| Crystal | Space group | System | expt. | Method | Remark | Result |
|---|---|---|---|---|---|---|
| Li5TaO5 | C2/m, no. 12 | under uniaxial strain of +1.6% in the [100] direction | - | PET-MAD-S 1.6 (machine-learned potential) | - | E(ε) − E(0) 1.185 meV/atom; uniaxial stress σ (positive in tension) 2.439 GPa |
| gallium sesquisulfide | R-3c, no. 167 | - | Ga2S3 (Cc): band gap = 3.2 eV | HSE06@PBE | - | calculated Eg (direct) 1.629 eV |
| WCo2Al | P4/mmm, no. 123 | - | - | LDA | without LO-TO splitting | highest optical phonon frequency at Γ 367 cm^-1 |
| In2GaAlP4 | Cm, no. 8 | -1% (001) biaxial strain | - | PBEsol | doubtful | static relative permittivity 13 |
| cubic Mo4GaSe8 | - | - | - | PBE | doubtful: it includes the strain energy of another functional's geometry | formation energy per atom -0.6 eV/atom |
| Fe6SnAs | P-6m2, no. 187 | - | - | revPBE | - | total magnetic moment per atom 1.8 μ_B/atom |
| GaAlB2N4 | P3m1 | - | - | GW (G₀W₀@PBE) | - | calculated bandgap energy 4.9 eV |
| Pb2HfNbO6 | P4/mmm, no. 123 | -0.75% (001) biaxial strain | - | optB88-vdW | - | density of electronic states g(E) within roughly 0.2 eV on either side of the Fermi level 0.381 states/eV per atom; average of the two in-plane principal stresses (tension taken as positive) -2.714 GPa |